First-principles data

r²SCAN+U gives RbBe$_{2}$VF$_{8}$ (R$\bar{3}$, rhombohedral) a principal component of the electric field gradient at the rubidium site of 6.50 ×10²¹ V/m², a η of the EFG at Rb of 0.00, a Rb NQCC (absolute value) of 21.0 MHz, a highest nuclear quadrupole resonance frequency of rubidium of 10.5 MHz, a principal component of the electric field gradient at the beryllium site of -0.41 ×10²¹ V/m² and a η of the EFG at Be of 0.00.